Computed values

Sc$_5$PdIn$_4$ (P4/mmm, no. 123), on the lattice of Sc5PdGe4
functional: DFT (PBEsol)
density of states within about 0.2 eV of the Fermi energy: 0.729 states/eV per atom

Zr2IrRu3 (R-3m), +1.5% biaxial strain in the (0001) plane
functional: DFT-LDA
remark: doubtful: the average over energy may be far from the value at the Fermi level itself, and can even change the other way
density of states within about 0.2 eV of the Fermi energy: 1.187 states/eV per atom

Hf$_4$TiMo (Amm2, no. 38), at 4 GPa
functional: DFT-LDA
density of states within about 0.2 eV of the Fermi energy: 1.251 states/eV per atom

HfSn2Te6 (C2/m), -1.5% uniaxial strain along [001], other dimensions held
functional: r2SCAN+D3(BJ)
remark: doubtful
density of states within about 0.2 eV of the Fermi energy: 0.433 states/eV per atom

Sc$_3$CoGa$_3$Ge$_2$ (P$\bar{6}$2m, no. 189)
functional: DFT (PBEsol)
density of states within about 0.2 eV of the Fermi energy: 0.304 states/eV per atom

CdAuP (P63/mmc)
functional: BLYP
density of states within about 0.2 eV of the Fermi energy: 0.469 states/eV per atom

Ce$_2$S$_2$Cl$_5$ (Cmmm, no. 65)
functional: DFT (PBEsol)
density of states within about 0.2 eV of the Fermi energy: 0.991 states/eV per atom
spin polarization ratio near the Fermi energy: -62.56 %
highest spin moment of any atom: 0.233 μB

CoRu$_2$Sb (Fm$\bar{3}$m, no. 225), +2% biaxial strain in the (111) plane
functional: rVV10
density of states within about 0.2 eV of the Fermi energy: 1.077 states/eV per atom
mean Fermi velocity ⟨v$_F$⟩: 2.103 10⁵ m/s
spin polarization ratio near the Fermi energy: -23.96 %
highest spin moment of any atom: 1.815 μB
MAE (positive for easy axis): -0.047 meV/atom
K$_u$: -0.491 MJ/m³

Fe$_4$Ga$_3$Si (Im$\bar{3}$m, no. 229)
functional: TASK
density of states within about 0.2 eV of the Fermi energy: 0.886 states/eV per atom
spin polarization ratio near the Fermi energy: -75.72 %
highest spin moment of any atom: 2.384 μB

Mn3Fe2Co2 (Fmmm), +1.6% uniaxial strain along [001]
functional: DFT (PBEsol)
density of states within about 0.2 eV of the Fermi energy: 1.562 states/eV per atom
spin polarization ratio near the Fermi energy: 10.13 %
highest spin moment of any atom: 2.262 μB
energy relative to the unstrained structure: 2.481 meV/atom
uniaxial stress (tension positive): 4.880 GPa

CuZn (Pmmn, no. 59)
functional: DFT (PBEsol)
density of states within about 0.2 eV of the Fermi energy: 0.268 states/eV per atom

Ag4Co (Ibam), +1.5% uniaxial strain along [100]
functional: optB88-vdW
density of states within about 0.2 eV of the Fermi energy: 0.720 states/eV per atom
spin polarization ratio near the Fermi energy: -60.75 %
highest spin moment of any atom: 1.548 μB

Ni$_3$Li (Pmm2, no. 25)
functional: DFT (r2SCAN)
density of states within about 0.2 eV of the Fermi energy: 0.785 states/eV per atom
mean Fermi velocity ⟨v$_F$⟩: 2.872 10⁵ m/s
spin polarization ratio near the Fermi energy: -65.05 %
Hill-averaged shear modulus G$_H$: 61.77 GPa
Young's modulus (Voigt–Reuss–Hill average): 162.2 GPa
highest spin moment of any atom: 0.692 μB

MnP-type MoAs, +1.5% uniaxial strain along [010], other dimensions held
functional: AM05
density of states within about 0.2 eV of the Fermi energy: 0.616 states/eV per atom

post-perovskite Fe$_2$O$_3$, -1.6% biaxial strain in the (001) plane
functional: DFT (r2SCAN)
density of states within about 0.2 eV of the Fermi energy: 0.285 states/eV per atom
spin polarization ratio near the Fermi energy: 60.89 %
highest spin moment of any atom: 4.101 μB
energy relative to the unstrained structure: 5.471 meV/atom
half-trace of the in-plane stress tensor (compression negative): -5.337 GPa
observed: unstrained Fe2O3 (hematite, R-3c): ordered moment = 4.9 μB (for Fe, bulk)

AuPd₂Te₆ (P3̄1m, #162)
functional: OFR2
density of states within about 0.2 eV of the Fermi energy: 0.514 states/eV per atom

Tl2MgH4 (I4/mmm)
functional: DFT (r2SCAN)
density of states within about 0.2 eV of the Fermi energy: 0.036 states/eV per atom

β-MoGe$_2$ (I4/mmm, no. 139)
functional: vdW-DF-cx
density of states within about 0.2 eV of the Fermi energy: 0.247 states/eV per atom
mean Fermi velocity ⟨v$_F$⟩: 3.880 10⁵ m/s

Pt$_2$NiCu$_2$Al$_5$ (Cm, no. 8)
functional: hybrid DFT (HSE06)
density of states within about 0.2 eV of the Fermi energy: 0.222 states/eV per atom

Sc$_3$Pt$_2$Ga (Immm, no. 71), -0.5% biaxial strain in the (010) plane
functional: DFT (PBEsol)
density of states within about 0.2 eV of the Fermi energy: 0.548 states/eV per atom
energy relative to the unstrained structure: 0.521 meV/atom
half-trace of the in-plane stress tensor (compression negative): -0.744 GPa

Mn$_3$CoIn$_4$ (P4/mmm, no. 123)
functional: AM05
density of states within about 0.2 eV of the Fermi energy: 0.693 states/eV per atom
spin polarization ratio near the Fermi energy: -21.00 %
highest spin moment of any atom: 3.003 μB

HfPdCo (I4mm, no. 107)
functional: DFT (r2SCAN)
density of states within about 0.2 eV of the Fermi energy: 0.593 states/eV per atom
mean Fermi velocity ⟨v$_F$⟩: 3.125 10⁵ m/s
spin polarization ratio near the Fermi energy: -14.92 %
Hill-averaged shear modulus G$_H$: 63.33 GPa
Young's modulus (Voigt–Reuss–Hill average): 167.7 GPa
elastic stiffness c11: 217.1 GPa

Ti2AlN (P63/mmc)
functional: optB88-vdW
density of states within about 0.2 eV of the Fermi energy: 0.464 states/eV per atom

CrMn$_2$Al$_5$ (I4/mmm, no. 139)
functional: DFT (PBEsol)
density of states within about 0.2 eV of the Fermi energy: 0.549 states/eV per atom
spin polarization ratio near the Fermi energy: -6.23 %
highest spin moment of any atom: 2.094 μB